Calculated properties

We ran DFT-PBE on CdHgSSe in No. 156 and found that its lowest ω_opt(Γ) (< 0 if imaginary) is 26.60 cm-1.
When Al2N3Sc in No. 156 (fixed Al2GaN3 cell) is calculated with DFT (r2SCAN), the lowest ω_opt(Γ) (< 0 if imaginary) is 61.03 cm-1, the average electronic part of the relative permittivity is 5.013, the direction-averaged n(0) is 2.239 and the double refraction (ne − no) is -0.031.